formula & case & functional & remark & result \\
\hline
TiC(100) (Fm-3m) on top of Bi2Se3(0001) (R-3m) & - & r²SCAN+rVV10 & this method failed a lab check: work of separation & work of separation per unit area 0.41 J/m² \\
Pd(001) on a litharge-type SnO(001) substrate & - & r²SCAN+rVV10 & - & interfacial spacing d 2.03 Å \\
AgI(110) (F-43m) on top of CaF2(110) (Fm-3m) & - & r²SCAN+rVV10 & - & work of separation per unit area 0.22 J/m²; d_min (film–substrate) 2.40 Å; interface dipole 1.56 eV \\
Mg0.9P0.1O1.15 deposited on Si & - & r2SCAN & a learned potential made the glass; this method failed its lab check & mass density of the insulator 2.793 g/cm^3; high-frequency dielectric constant of the insulator 2.703 \\
type-A CoSi2(111)/Si(111) interface with Sb substituted for Si & 1.95×10¹⁴ per cm² & r2SCAN & the contact is strongly strained; an idealized interface; this method failed its lab check & segregation energy from bulk Si -0.45 eV; bulk-to-interface segregation energy ΔE_seg (CoSi2 bulk reference) -0.73 eV; energy to move the dopant from the silicon interior to the CoSi2 interior 0.28 eV \\
GdB6 on InGaP2(001) & - & r²SCAN with HSE06 band edges & this method failed its lab check; 4f levels left out & Schottky barrier to the conduction band 0.50 eV; Schottky barrier to the valence band 1.23 eV \\
Hf3Si2 on Ga2AsSb(110) & - & r²SCAN with HSE06 band edges & this method failed a lab check: a barrier's change between two contacts on one III–V crystal; this method failed a lab check: a barrier's change between two nitrides or other such compounds on Si or Ge & Schottky barrier to the conduction band 0.10 eV; Schottky barrier to the valence band 0.32 eV \\
ZrIr2 on ZnO(10-10) & - & r²SCAN with HSE06 band edges & this method failed its lab check & Schottky barrier to the conduction band -0.46 eV; Schottky barrier to the valence band 2.96 eV \\
InSbS3(001) (Pnma) on top of Tm2O2S(01-11) (P-3m1) & - & r²SCAN+rVV10 & - & work of separation per unit area 0.39 J/m²; d_min (film–substrate) 2.18 Å; interface dipole 0.47 eV \\
Dy on BeTe(110) & - & r²SCAN with HSE06 band edges & this method failed a lab check: a barrier's change between two contacts on one III–V crystal; this method failed a lab check: a barrier's change between two nitrides or other such compounds on Si or Ge; 4f levels left out & Schottky barrier to the conduction band 0.36 eV; Schottky barrier to the valence band 2.04 eV \\
Y3GaO6(110) (Cmc21) deposited on Bi4Ge3O12(110) (I-43d) & - & r²SCAN+rVV10 with HSE06 band edges & - & valence-band edge of the film above that of the substrate -0.21 eV \\
V(110) on an orthorhombic perovskite-type LaInO3(100) substrate & - & r²SCAN+rVV10 with HSE06 band edges & - & Schottky barrier to the conduction band 0.59 eV \\
β-In0.25Ga1.75O3/β-Al0.75Ga1.25O3 heterostructure (substrate: β-Ga2O3(001)) & - & a dielectric-dependent hybrid with spin–orbit coupling & this method failed a lab check: barrier for holes & valence-band edge of the first layer above that of the second layer 0.036 eV \\
SrF2(111) (Fm-3m) on top of Ir(111) (Fm-3m) & - & r²SCAN+rVV10 & this method missed its lab check & out-of-plane static permittivity of the film's bulk crystal 6.49; bulk-crystal electronic permittivity of the film material in the film's out-of-plane direction 2.18 \\
V(110) (Im-3m)/Ca2Pt3O8(0001) (R-3m) interface & - & r²SCAN+rVV10 with HSE06 band edges & this method failed a lab check: a barrier's change between two metals on one substrate & Schottky barrier to the conduction band 1.04 eV; Schottky barrier to the valence band 1.92 eV \\
HfN(100) (Fm-3m) on top of SrCN2(01-12) (R-3m) & - & r²SCAN+rVV10 & - & d_min (film–substrate) 2.25 Å; interface dipole 0.96 eV \\